Computed values

HfS2 (space group P-3m1), 1T, (0001)[2-1-10] shear deformation, relaxed-stress conditions for all other components by r2SCAN+rVV10 (remark: the indices depend on the axes' setting, which may be turned 180° about c from the usual one) => minimum eigenvalue of the acoustic tensor at 7% shear strain 1.6 GPa
Co (space group P63/mmc), shear plane (11-20), shear direction [0001], remaining stresses zero by DFT (PBEsol) => minimum eigenvalue of the acoustic tensor at 10.5% shear strain 18.7 GPa
TiAl (space group P4/mmm), L1_0 structure under a constant hydrostatic tension of 2 GPa, uniaxial tension along [001] with the other stresses relaxed, stress and strain measured from the hydrostatic state by DFT (r2SCAN) => effective elastic modulus of the slowest sound wave at tensile strain ε = 2.5% 34.7 GPa
NiAl (space group Pm-3m), in shear on (110) along [1-10], other stresses relaxed by DFT (r2SCAN) (remark: past the first instability in r2SCAN) => minimum eigenvalue of the acoustic tensor at 49% shear strain -13.5 GPa, minimum eigenvalue of the acoustic tensor at 52.5% shear strain -23.0 GPa